Simulation summary

At the MACE-MPA-0+D3(BJ) (machine-learned potential) level, PtKO6I [P312] shows a lowest zone-center optical phonon frequency (negative if imaginary) of 104.6 cm-1.

According to LC-ωPBE, InHg2AgTe4 [I-42m] has a computed band gap E_g of 4.9 eV.

According to PBEsol, InAuZr [F-43m] (constrained to the TiAuIn lattice) has a computed band gap E_g of 0.5 eV.

According to HSE12s, TiHfSb [P4/nmm] has a V/N of 20 Å³ per atom.

According to PBEsol, TlKRb2I4 [P2/m] (-1.2% uniaxial strain parallel to [100]) has a computed lowest direct band-gap energy E_dir of 3.355 eV.

According to BEEF-vdW, AuAgTa10 [C2/m] has a V/N of 18 Å³ per atom.

At the r²SCAN level, SnCu2Y2 [P2/m] shows a unit-cell parameter a of 4.279 Å, a unit-cell edge length b of 3.641 Å, a lattice parameter c of 7.141 Å, a ρ of 6.628 g/cm^3, a mean distance to the closest neighbouring atom of 2.714 Å and a mean nearest-neighbour (NN) distance of copper for a coordination number of 9 of 2.829 Å.

According to CHGNet 0.3.0 (machine-learned potential), A15 Cr3Ge (-4.5% (111) biaxial strain) has a V/N of 12 Å³ per atom.

According to rev-vdW-DF2, In5As3Sb2 [R3m] (remark: doubtful: it includes the strain energy of another functional's geometry) has a formation energy per atom of -0.1 eV atom⁻¹.

At the SevenNet-l3i5 (machine-learned potential) level, ZrKAsO5 [C2/c] shows a lowest zone-center optical phonon frequency (negative if imaginary) of 68.57 cm-1.

At the HSE06 level, Cu4CdCaO6 [Pmm2] (-3% (100) biaxial strain) shows a N(E) within ~0.4 eV of E_F of 0.202 states/eV per atom, an energy difference ΔE with respect to the unstrained lattice of 8.232 meV/atom and a mean in-plane normal stress in the tension-positive convention of -3.722 GPa.

According to r²SCAN, Cd2RbCsAs2 [P-3m1] has a computed band gap E_g of 0.2 eV.